1. rock-salt tin selenide, Sn-site W (W$_\text{Sn}$), 1 out of 16: HSE12s (remark: doubtful: the moment doesn't fit the electron count, so bands are partly filled on this k-mesh) calculated HOMO-LUMO energy gap ΔE$_{HL}$ 0.000 eV, M$_{tot}$ per cell 3 μ_B, maximum spin magnetic moment on a single atom 2.210 μ_B
2. As1 P1 Ru1 (P2/m, monoclinic), As-site Sn (Sn$_\text{As}$), 1 out of 8: GGA-PBEsol calculated HOMO-LUMO energy gap ΔE$_{HL}$ 0.000 eV
3. Mg1 S5 Te1 Zn5 (P3m1, trigonal), neutral Zn vacancy (V$_\text{Zn}$) (site 2 of 5), 48-atom host supercell: DFT-LDA calculated HOMO-LUMO energy gap ΔE$_{HL}$ 0.000 eV
4. silver carbonate (Ag$_{2}$CO$_{3}$) (P2$_{1}$/m, monoclinic), Ag-site Mo (Mo$_\text{Ag}$), 1 out of 12: r²SCAN calculated HOMO-LUMO energy gap ΔE$_{HL}$ 0.000 eV
5. Ta2SnO6 (C2/c), V substituting for Sn, 1 in 4: r²SCAN calculated HOMO-LUMO energy gap ΔE$_{HL}$ 1.063 eV
6. 1T-hafnium disulfide, S-site Ge (Ge$_\text{S}$), Ge doping level: 12.5%: DFT-LDA calculated HOMO-LUMO energy gap ΔE$_{HL}$ 0.000 eV
7. La1 Pd3 S4 (Pm$\bar{3}$n, cubic), neutral S-on-Pd antisite (S$_\text{Pd}$), 32-atom host supercell: r²SCAN calculated HOMO-LUMO energy gap ΔE$_{HL}$ 0.000 eV
8. As1 Te1 Y1 (Pnma, orthorhombic), Te-site Sb (Sb$_\text{Te}$), 1 out of 8: r2SCAN+D3(BJ) calculated HOMO-LUMO energy gap ΔE$_{HL}$ 0.000 eV